Simulation summary

Compound, Space group, Theory, Remark, Volume per atom [Å^3/atom]
AlCoSe3, No. 36, DFT-PBEsol, -, 18.0
Ba3Sc2Cr2As2O5, No. 139, SevenNet-l3i5 (machine-learned potential), doubtful: it relaxed to a cell whose proportions differ from the given one's by over 8%, 20.4